Calculated properties

HSE06 (partly with r2SCAN force constants) + T-matrix and Boltzmann transport predicts that Au at the Si position (AuSi) in β-Si3N4 [P6_3/m, hexagonal] (off-centre Au configuration, q = -3, n_def = 1 × 10^20 cm^-3, phonon–electron scattering omitted, directional avg.) (remark: the same calculation in r2SCAN missed its lab check on dopants that give free carriers; the defect's scattering is probably a little low; this method makes the pure crystal's conductivity far too high) has a defect contribution to the thermal resistivity at 300 K of 18 m K/kW.